DFT results

* tetragonal Li2PbHfF8 (space group I-4, No. 82): DFT (r2SCAN) splitting of the top two valence bands 1.29 eV
* trigonal Pa(SO4)2Cl (space group P-3m1, No. 164): DFT (r2SCAN) splitting of the top two valence bands 0.19 eV
* Cs3Rb3Te2Se4 (space group P-62m): r2SCAN+rVV10 splitting of the top two valence bands 0.00 eV
* trigonal CsInMo2O8 (space group P-3m1, No. 164): DFT (r2SCAN) splitting of the top two valence bands 0.00 eV
* orthorhombic TlAgSe (space group Pnma, No. 62): DFT (r2SCAN) splitting of the top two valence bands 0.05 eV
* orthorhombic TlYZnSe3 (space group Cmcm, No. 63): r2SCAN+rVV10 splitting of the top two valence bands 0.29 eV
* tetragonal ordered Na0.6Li0.4I0.6Br0.4 (space group I4/mmm, No. 139): r2SCAN+rVV10 splitting of the top two valence bands 0.00 eV
* Zn3Ta2O8 (space group C2/c): DFT (r2SCAN) splitting of the top two valence bands 0.00 eV
* rhombohedral KAtO3 (space group R3m, No. 160): DFT (r2SCAN) splitting of the top two valence bands 1.11 eV
* tetragonal MgGaAlS4 (space group I-4, No. 82): DFT (r2SCAN) splitting of the top two valence bands 0.01 eV
* tetragonal CeBiNSe2 (space group P4/nmm, No. 129): r2SCAN+rVV10 splitting of the top two valence bands 0.00 eV
* Li4CaB10O16(OH)4 (space group Pnc2): DFT (r2SCAN) splitting of the top two valence bands 0.00 eV
* rhombohedral Mg2AlVO6 (space group R3, No. 146): DFT (r2SCAN) splitting of the top two valence bands 0.00 eV
* trigonal KLiSO4: DFT (r2SCAN) splitting of the top two valence bands 0.00 eV
* La3MgGaSe7 (space group P63): r2SCAN+rVV10 splitting of the top two valence bands 0.03 eV
* monoclinic Cs4CuAuAs2 (space group C2/m, No. 12): r2SCAN+rVV10 splitting of the top two valence bands 0.65 eV
* tetragonal ordered Rb0.25K0.75H (space group I4/mmm, No. 139): DFT (r2SCAN) splitting of the top two valence bands 0.06 eV
* TaOIBrCl (space group C2/m): r2SCAN+rVV10 splitting of the top two valence bands 0.06 eV
* rhombohedral Sr6ScGa(BO3)6 (space group R-3, No. 148): DFT (r2SCAN) splitting of the top two valence bands 0.00 eV
* tetragonal Na7O2At3 (space group I4/mmm, No. 139): DFT (r2SCAN) splitting of the top two valence bands 0.00 eV
* rhombohedral K2Ta4O11 (space group R-3c, No. 167): DFT (r2SCAN) splitting of the top two valence bands 0.00 eV
* orthorhombic NaAgGeBr4 (space group Imma, No. 74): r2SCAN+rVV10 splitting of the top two valence bands 0.01 eV
* triclinic Rb2TiSe3 (space group P-1, No. 2): r2SCAN+rVV10 splitting of the top two valence bands 0.08 eV
* triclinic C6H6N4O3Pb (space group P-1, No. 2): r2SCAN+rVV10 splitting of the top two valence bands 0.05 eV
* triclinic C8H11NO7 (space group P-1, No. 2): r2SCAN+rVV10 splitting of the top two valence bands 0.56 eV
* BaZnSe2 (space group Pnma): r2SCAN+rVV10 splitting of the top two valence bands 0.00 eV
* ZnCrO4 (space group P21/c): DFT (r2SCAN) splitting of the top two valence bands 0.00 eV
* Ba2ThPoO6 (space group R-3): DFT (r2SCAN) splitting of the top two valence bands 1.53 eV
* monoclinic Sr2(Cl2)(SeO4)2 (space group C2/m, No. 12): DFT (r2SCAN) splitting of the top two valence bands 0.09 eV
* triclinic C15H15FN2O2 (space group P-1, No. 2): r2SCAN+rVV10 splitting of the top two valence bands 0.00 eV
* CdZnS2 (space group Pmc21): DFT (r2SCAN) splitting of the top two valence bands 0.00 eV
* monoclinic AcSBr (space group P21/c, No. 14): r2SCAN+rVV10 splitting of the top two valence bands 0.00 eV